Calculated properties

PBEsol run on W2MoN3 (tungsten molybdenum nitride) [Imm2], Imm2 ordered phase, 42% dissimilar pairs finished: computed band gap = 0.00 eV
MACE-MPA-0 (machine-learned potential) run on B3Sb2As [Imm2], +0.75% biaxial strain parallel to (001) finished: energy relative to the unstrained cell = 0.885 meV/atom, mean in-plane stress, positive in tension = 1.114 GPa